{"compound": "HfTa4NbN6", "space_group": "Cm", "method": "r2SCAN", "remark": "doubtful: it includes the strain energy of another functional's geometry", "ΔE_mix vs. C2/m HfNb5N6 and C2/m HfTa5N6 [meV atom⁻¹]": -11.69}
{"compound": "HfTa2Nb3N6", "space_group": "Cm", "method": "SevenNet-0 (machine-learned potential)", "remark": "doubtful: the cell and its end members may not have kept one structure", "ΔE_mix vs. C2/m HfNb5N6 and C2/m HfTa5N6 [meV atom⁻¹]": 1.645}